At the HSE06 hybrid DFT level, Zr₂Sc₄FeAs₂ (Amm2) shows a calculated band-gap energy of 0.00 eV.
At the MACE-MPA-0 (machine-learned potential) level, Lu3SiN (Cmcm) shows a polycrystalline shear modulus in the Voigt-Reuss-Hill approximation of 68.15 GPa, a VRH-averaged elastic modulus E of 170.2 GPa, a Poisson's ratio (Hill) of 0.249, a longitudinal sound velocity vl (polycrystalline) of 4.527 km s⁻¹, a shear sound speed (polycrystalline) of 2.617 km s⁻¹ and a θD from the mean sound velocity of 324.6 K.
At the r2SCAN+D3(BJ) level, HfSn₂S₂Se₄ (Cm) (uniaxial strain ε = +1.6% along [010]) shows an energy relative to the unstrained structure of 2.171 meV per atom and a uniaxial normal stress (compression negative) of 1.737 GPa.
At the DFT (PBE) level, SmV2Fe5Co5 (Imm2) shows a formation energy per atom of -0.07 eV/atom.
At the r2SCAN+D3(BJ) level, LiAgIn₂Se₄ (I4̄) shows an electron effective mass of 0.16 m_0.
At the MS1 level, BaSn₂O₃ (C2/c) (2 GPa) shows a photon energy at which the absorption coefficient reaches 10 μm⁻¹ of 2.174 eV, an optical reflectivity at a wavelength of 589 nm of 23.57 %, an index of refraction at 589 nm of 2.815, an optical extinction coefficient at a wavelength of 589 nm of 0.422, an index of refraction at 193 nm of 1.632 and an optical extinction coefficient at a wavelength of 193 nm of 1.122.
According to evGW@r2SCAN, HfO₂ (Pbcn) (uniaxial strain ε = -1.5% along [001]) has a calculated band-gap energy of 7.35 eV. When unstrained HfO2 (phase not stated) is measured, the band gap is 5.65 eV (indirect).
According to DFT (PBEsol), Zr₆OsNi (I4/mmm) has a DOS near EF (about ±0.2 eV) of 0.947 states/eV per atom.
At the r2SCAN meta-GGA level, PdGeS (Pca2₁) (+0.75% (010) biaxial strain) shows a V/N of 17.5 Å³/atom.
According to HSE06 hybrid DFT, Au3CuS2 (I41/amd) has a calculated Eg^dir of 1.156 eV and a directionally averaged hole effective mass (harmonic mean) of 0.220 m_0.
At the HSE06+BSE level, BaBe₂CdB₂O₆F₂ (P3̄) (constrained to the BaBe₂ZnB₂O₆F₂ lattice) shows a ground-state direct-exciton binding energy of 1.187 eV and a n_BSE(589 nm) of 1.746.
According to PBEsol+DMFT, LaCo₂Zn₂ (I4/mmm) (constrained to the LaPt₂Zn₂ lattice) has a largest long-lived d-shell local moment in the paramagnetic state of 0.805 μB, a largest instantaneous d-shell moment m_inst of 1.559 μB and a QP mass enhancement of 2.558.
According to evGW0@PBEsol, AsCl₃ (R3̄) (4 GPa) has a calculated Eg^dir of 5.408 eV.
At the DFT (PBEsol) level, antiperovskite Ca₃SnO (Pm3̄m) shows a longitudinal sound velocity vl (polycrystalline) of 5.708 km s⁻¹, a shear sound speed (polycrystalline) of 3.583 km s⁻¹ and a θD from the mean sound velocity of 420.3 K.
At the DFT-LDA level, Ti4Ru5Al (P4/mmm) shows a DOS near EF (about ±0.2 eV) of 0.278 states/eV per atom.
According to RPA@r2SCAN, LaZrSbO₆ (P312) (remark: doubtful: it includes the strain energy of another functional's geometry) has a formation energy per atom of -2.88 eV/atom.
According to SCAN, AgAlSe₂ (P3m1) has a directionally averaged hole effective mass (harmonic mean) of 0.527 m_0.
At the LAK level, Mg₂SnSe₄ (Fd3̄m) shows a calculated Eg^dir of 0.347 eV.
According to PBEsol+D3, P4Se2S3 (C2/c) (remark: doubtful: it includes the strain energy of another functional's geometry) has a formation energy per atom of -0.06 eV/atom.
According to PET-OMat-S (machine-learned potential), Pt₄NiCu₃ (P4/mmm) (uniaxial strain ε = +1.5% along [100]) has a V/N of 13.7 Å³/atom.
At the MACE-MPA-0 (machine-learned potential) level, CrPt₉Cu₂ (P4/mmm) shows a C44 of 108.8 GPa, a Poisson's ratio (Hill) of 0.335, a longitudinal sound velocity vl (polycrystalline) of 4.303 km s⁻¹, a shear sound speed (polycrystalline) of 2.146 km s⁻¹ and a θD from the mean sound velocity of 291.9 K.
At the rev-vdW-DF2 level, Pt4CuZn3 (I4/mmm) (remark: doubtful: it includes the strain energy of another functional's geometry) shows a formation energy per atom of -0.46 eV/atom.
At the HSEsol level, BaPb₂Nb₂O₈ (R3m) shows a calculated Eg^dir of 5.017 eV.
At the DFT (PBEsol) level, CdGePAs (Pc) shows a V/N of 23.5 Å³/atom.